{"compound": "tetragonal V2OTeI2", "space_group": "No. 99", "method": "rev-vdW-DF2", "D(E) averaged from about 0.2 eV below to about 0.2 eV above EF [states/eV per atom]": 0.925}
{"compound": "tetragonal In2NP", "space_group": "No. 115", "method": "DFT (LDA)", "enthalpy of formation [eV per atom]": -0.1}
{"compound": "CrTiZrN3", "space_group": "Imm2", "system": "+0.5% biaxial strain in the (001) plane", "method": "DFT-PBE", "volume per atom [A^3/atom]": 10}
{"compound": "B2 NbRu", "space_group": "Pm-3m", "method": "PBE+SOC", "D(E) averaged from about 0.2 eV below to about 0.2 eV above EF [states/eV per atom]": 1.650, "⟨vF⟩ [10⁵ m/s]": 3.178}
{"compound": "SiO2", "space_group": "Cc", "method": "DFT-PBEsol", "conduction-band effective mass [mₑ]": 0.55, "experimental value": "SiO2 (amorphous): electron mass 0.5 m_e (film, tunnelling effective mass, thermally grown thin oxide, Fowler-Nordheim tunnelling)"}
{"compound": "LaLuGeI2", "system": "ultrathin sheet, in-plane εxx = εyy = +1.2%", "method": "DFT-PBE", "remark": "doubtful", "E_vac − E_CBM [eV]": 4.2}
{"compound": "cubic MgCd3", "space_group": "No. 221", "method": "DFT-r2SCAN", "D(E) averaged from about 0.2 eV below to about 0.2 eV above EF [states/eV per atom]": 0.351, "⟨vF⟩ [10⁵ m/s]": 12.81}
{"compound": "monoclinic MnNiSb6", "space_group": "No. 12", "method": "PET-OMat-S (machine-learned potential)", "enthalpy of formation [eV per atom]": -0.1}
{"compound": "NaSr2TaS6", "space_group": "Fm-3m", "method": "SevenNet-l3i5 (machine-learned potential)", "enthalpy of formation [eV per atom]": -1.1}
{"compound": "cubic BaTiO3", "space_group": "Pm-3m", "system": "-4.5% biaxial strain in the (001) plane", "method": "DFT-PBEsol", "remark": "doubtful", "hole effective mass (harmonic mean over directions) [mₑ]": 1.135}
{"compound": "monoclinic Li3Al2Bi2", "space_group": "No. 12", "method": "DFT-PBEsol", "volume per atom [A^3/atom]": 23}
{"compound": "trigonal ZrWMo4N6", "space_group": "No. 156", "system": "pressurized to 8 GPa", "method": "rev-vdW-DF2", "computed bandgap energy [eV]": 0.0}
{"compound": "trigonal ScGaSb2", "space_group": "No. 156", "method": "DFT-HSE06", "computed direct gap Eg,dir [eV]": 1.020}
{"compound": "trigonal Al3N2As", "space_group": "No. 156", "method": "DFT-PBEsol", "enthalpy of formation [eV per atom]": -0.8}
{"compound": "rhombohedral GaP", "space_group": "No. 166", "system": "+1% equibiaxial strain in (11-20)", "method": "DFT-PBEsol", "computed bandgap energy [eV]": 0.6, "experimental value": "unstrained GaP (phase not stated): band gap 2.34 eV (0 K value listed with Varshni parameters)"}
{"compound": "PbSiGe2", "space_group": "R3m", "method": "DFT-PBEsol", "volume per atom [A^3/atom]": 26}
{"compound": "tetragonal W2Mo2GeSi7", "space_group": "No. 99", "system": "-1.2% equibiaxial strain in (001)", "method": "DFT-r2SCAN", "lattice parameter along the a axis [Å]": 3.185, "lattice parameter c [Å]": 15.79, "mass density [g cm⁻³]": 8.592, "⟨dNN⟩ [Å]": 2.592, "minimum first-shell coordination distance d_min of Ge [Å]": 2.633, "maximum first-shell Ge–neighbour separation r_max [Å]": 2.689}
{"compound": "AgIn", "space_group": "P-6m2", "method": "LAK", "D(E) averaged from about 0.2 eV below to about 0.2 eV above EF [states/eV per atom]": 0.297, "⟨vF⟩ [10⁵ m/s]": 11.57}
{"compound": "monoclinic YScSi2O7", "space_group": "No. 5", "system": "+2.4% equibiaxial strain in (001)", "method": "DFT-r2SCAN", "remark": "doubtful: two programs disagree under PBEsol", "hole effective mass (harmonic mean over directions) [mₑ]": 2.169}
{"compound": "Sr2HfZrO6", "space_group": "Fm-3m", "system": "at 15 GPa", "method": "mBJ", "computed bandgap energy [eV]": 5.0}
{"compound": "Pb2SeTe", "space_group": "P4/mmm", "system": "+0.75% uniaxial strain along [110]", "method": "DFT-PBE", "remark": "doubtful: the gap is so narrow that the bands may be inverted", "hole effective mass (harmonic mean over directions) [mₑ]": 0.117}
{"compound": "monoclinic RhAg3Sn4", "space_group": "No. 10", "method": "r2SCAN+rVV10", "remark": "doubtful: it includes the strain energy of another functional's geometry", "enthalpy of formation [eV per atom]": -0.1}
{"compound": "trigonal Bi3Te2Se", "space_group": "No. 156", "system": "uniaxial [1-100] strain of -4.5%", "method": "PBE+D3(BJ)", "mean lateral strain ε_lat [%]": 1.622}
{"compound": "trigonal Ga2CO", "space_group": "No. 156", "method": "HSEsol", "computed bandgap energy [eV]": 0.0}
{"compound": "TlSe-type TlInS2", "space_group": "I4/mcm", "method": "DFT-r2SCAN", "lattice parameter along the a axis [Å]": 7.902, "lattice parameter c [Å]": 6.699, "mass density [g cm⁻³]": 6.087, "⟨dNN⟩ [Å]": 2.711}
{"compound": "rock-salt TiN", "space_group": "No. 225", "method": "GFN1-xTB (tight binding)", "remark": "without LO-TO splitting", "maximum zone-center phonon frequency (no LO-TO splitting) [cm-1]": 289}
{"compound": "orthorhombic Mg2Zn2STe3", "space_group": "No. 25", "system": "keeping the Mg2Cd2STe3 lattice", "method": "HSE06@PBE", "computed bandgap energy [eV]": 1.7}
{"compound": "tetragonal Mo5Ge3", "space_group": "No. 140", "system": "+0.8% equibiaxial strain in (001)", "method": "DFT-PBE", "volume per atom [A^3/atom]": 15}
{"compound": "MnMoN2", "space_group": "P-6m2", "system": "at 12 GPa", "method": "DFT-PBEsol", "lattice parameter along the a axis [Å]": 2.783, "lattice parameter c [Å]": 10.40, "mass density [g cm⁻³]": 8.516, "⟨dNN⟩ [Å]": 2.043, "minimum first-shell coordination distance d_min of N [Å]": 2.013, "maximum first-shell N–neighbour separation r_max [Å]": 2.115}
{"compound": "orthorhombic GeSiO4", "space_group": "No. 65", "system": "pressurized to 6 GPa", "method": "PBE+D3", "mean electronic dielectric constant ε∞": 3.802}
{"compound": "hexagonal Au2In", "space_group": "No. 194", "method": "optB86b-vdW", "D(E) averaged from about 0.2 eV below to about 0.2 eV above EF [states/eV per atom]": 0.276}
{"compound": "tetragonal SnGeO4", "space_group": "No. 119", "system": "uniaxial [001] strain of -1.2%", "method": "PBE+D3(BJ)", "volume per atom [A^3/atom]": 13}